Simulation summary

With rev-vdW-DF2, we obtain for the CH$_2$CHCHCH/Ru(0001) adsorption system a smallest bond length between C of the adsorbate and Ru of the surface of 2.04 angstrom, a smallest bond length between H of the adsorbate and Ru of the surface of 2.01 angstrom, a maximum C-H bond length within the adsorbate of 1.16 angstrom and a largest C-C bond length inside the adsorbate of 1.46 angstrom.